amorphous InGaZnO4 (cooled at 270 K/ps), O atom (bonded to 1 In and 3 Zn; 3.07 Å from the defect) at an O vacancy holding two H (charge +2; as one H on metal and a hydroxyl; the missing O was bonded to 2 In and 1 Ga; nearest metals Ga at 1.8 Å, In at 2.4 Å, Zn at 2.9 Å, In at 3.0 Å and In at 3.7 Å) by HSE06 on r2SCAN geometries (remark: such values missed their lab check; a learned potential made the glass) -> C_Q(¹⁷O) 3.03 MHz